Calculated properties

Within HSE, N2WZn in R3m is found to have a HSE06 minimum same-k energy spacing from the lowest conduction band to the next near the conduction band minimum (up to 5 eV) of 2.27 eV.
Rb5Cu5O8(O2)2 in C2/m was studied in r²SCAN+U, where its modulus of rigidity (G) equals 7 GPa and its tensile modulus equals 19 GPa.